| compound | space group | system | theory | result |
|---|---|---|---|---|
| C2H6Se6 | P21/c | at 6 GPa | r²SCAN+D3(BJ) | longest C–neighbour distance in the first coordination sphere 1.425 Å; ΔV/V0 -27.28 % |
| Hf₃NbCN₃ | Amm2 | (001)-plane biaxial strain: -0.5% | DFT (r2SCAN) | longest C–neighbour distance in the first coordination sphere 2.245 Å; perpendicular strain ε⊥ along the (001) normal 0.207 % |
| alpha-CF4 | C2/c | +1.5% biaxial strain in the (001) plane | HSE06+D3 | longest C–neighbour distance in the first coordination sphere 1.326 Å; perpendicular strain ε⊥ along the (001) normal -0.864 % |
| C₈H₁₀N₂O₆ | P1 | at 3 gigapascals | HSE06+D3 | longest C–neighbour distance in the first coordination sphere 1.319 Å; ΔV/V0 -13.53 % |
| ZrTi₂VC₄ | C2/m | (001)-plane biaxial strain: -2.4% | DFT (r2SCAN) | longest C–neighbour distance in the first coordination sphere 2.301 Å; perpendicular strain ε⊥ along the (001) normal 1.406 % |
| CH₃Cl₃Sn | Pnma | - | r²SCAN+D3(BJ) | longest C–neighbour distance in the first coordination sphere 1.086 Å |
| C₄H₄GaI₃N₂ | P1̄ | (010)-plane biaxial strain: -3.6% | r²SCAN+D3(BJ) | longest C–neighbour distance in the first coordination sphere 1.082 Å |
| phenanthrene (C₁₄H₁₀) | - | - | r²SCAN+D3(BJ) | longest C–neighbour distance in the first coordination sphere 1.449 Å |